First-principles data

HSE06 hybrid DFT predicts that a Cs-for-K substitution in orthorhombic potassium tritelluride (K2Te3) (Pnma) (1-in-24 replacement) has an energy of substitution of 0.00 eV. HSE06 hybrid DFT gives an As-for-Ge substitution in hexagonal Co3SrGe2 (P6/mmm) (1-in-12 replacement) (remark: doubtful: it includes the strain energy of another functional's geometry) an energy of substitution of -0.77 eV.